VSnSe4 (P2/m) by MACE-MPA-0 (machine-learned potential) (remark: doubtful: it includes the strain energy of another functional's geometry) -> energy of mixing from SnSe2 and VSe2 in the P-3m1 structure 67.63 meV/atom